monoclinic Hf2TiC2(001) surface [C2/m], 17.6 Å film by r2SCAN => DOS within ~0.2 eV of EF 0.408 states/eV per atom
monoclinic EuGa(001) surface [C2/m], 10.5 Å film by HSE06 => DOS within ~0.2 eV of EF 0.498 states/eV per atom, degree of spin polarisation around EF -10.96 %, maximum site-projected spin moment 7.022 μB
tetragonal MgSc5Ir4(110) surface [P4/mmm], 8.9 Å film by PBEsol => DOS within ~0.2 eV of EF 0.726 states/eV per atom
tetragonal HfZrCoSi2 [I-4m2] by PBEsol => DOS within ~0.2 eV of EF 0.809 states/eV per atom, degree of spin polarisation around EF 31.20 %, Voigt–Reuss–Hill shear modulus 38.09 GPa, E_Hill 105.3 GPa, elastic modulus C11 196.3 GPa, elastic modulus C12 125.0 GPa
Y2NiIn, thin (110)-oriented layer, about 7 Å thick (on the ordered crystal's own axes), with Mg for the outermost In by HSE06 => DOS within ~0.2 eV of EF 0.668 states/eV per atom
rhombohedral Co2ZnSn4 [R-3m] by BLYP => DOS within ~0.2 eV of EF 0.524 states/eV per atom
CoCuAl [P21/m], (100) surface, 11.5 Å film by HSE06 => DOS within ~0.2 eV of EF 0.293 states/eV per atom, degree of spin polarisation around EF -18.29 %, maximum site-projected spin moment 1.950 μB
Ba2PdCuP2 [P-6m2], (11-20) surface, 6.2 Å film by GAM => DOS within ~0.2 eV of EF 0.622 states/eV per atom
tetragonal rutile vanadium(IV) oxide(110) surface, 9.6 Å film by HSE06 => DOS within ~0.2 eV of EF 0.064 states/eV per atom, degree of spin polarisation around EF 100 %, maximum site-projected spin moment 1.352 μB
tetragonal Ir2AuZn3(101) surface [P4/mmm], 11.6 Å film by HSE06 => DOS within ~0.2 eV of EF 0.304 states/eV per atom
orthorhombic WNi2(110) surface [Immm], 6.4 Å film by PBEsol => DOS within ~0.2 eV of EF 0.758 states/eV per atom
Pt8In [I4/mmm] by PBEsol => DOS within ~0.2 eV of EF 0.974 states/eV per atom, Voigt–Reuss–Hill shear modulus 74.33 GPa, E_Hill 203.6 GPa, elastic modulus C11 374.9 GPa, elastic modulus C12 182.4 GPa, elastic modulus C13 225.0 GPa